Within PET-OMat-S (machine-learned potential), Te<sub>Se</sub> in Co<sub>2</sub>CsSe<sub>2</sub> [I4/mmm] (site fraction 1/10) is found to have an energy of substitution of 0.53 eV.

Within PBEsol, Li<sub>V</sub> in A15 PdV<sub>3</sub> [Pm-3n] (site fraction 1/24) is found to have an energy of substitution of 0.83 eV.

Within vdW-DF2, W<sub>Mo</sub> in MoCu<sub>2</sub>Se<sub>4</sub> [I-42m] (site fraction 1/5) (remark: doubtful: it includes the strain energy of another functional's geometry) is found to have an energy of substitution of 0.20 eV.

Ag<sub>Cu</sub> in CuPd<sub>2</sub>Sc [P4/mmm] (site fraction 1/8) was studied in r²SCAN, where its energy of substitution equals 0.16 eV.

Within PBEsol, Au<sub>Ag</sub> in Ga<sub>2</sub>AgLiS<sub>4</sub> [I-4] (site fraction 1/4) is found to have an energy of substitution of 0.54 eV.

Within r2SCAN+SOC, Hf<sub>Nb</sub> in A15 InNb<sub>3</sub> (site fraction 1/24) is found to have an energy of substitution of -0.22 eV.

Y<sub>Bi</sub> in anti-ThCr2Si2-type BiLa<sub>2</sub>O<sub>2</sub> (site fraction 1/5) was studied in PET-OMAD-S (machine-learned potential), where its energy of substitution equals 0.75 eV.

Sb<sub>Ge</sub> in ZrSr<sub>2</sub>GeO<sub>6</sub> [Fm-3m] (site fraction 1/4) was studied in PET-OMat-S (machine-learned potential), where its energy of substitution equals 1.56 eV.

Bi<sub>Hf</sub> (4-fold site) in Hf<sub>3</sub>Ge<sub>2</sub> [P4/mbm] (site fraction 1/18) was studied in PBEsol, where its energy of substitution equals 2.67 eV.

Ge substituting for Sb in Na4Ag2PSb [Amm2] (1 in 4) was studied in AM05 (remark: doubtful: it includes the strain energy of another functional's geometry), where its energy of substitution equals 1.54 eV.

Ti<sub>V</sub> in K<sub>2</sub>H<sub>2</sub>VOF<sub>5</sub> [C2/c] (site fraction 1/4) was studied in PBEsol, where its energy of substitution equals -1.95 eV.

Ti at the Sc position in triclinic ScInF4 [P-1] (1 in 6) was studied in GAM (remark: doubtful: it includes the strain energy of another functional's geometry), where its energy of substitution equals 2.51 eV.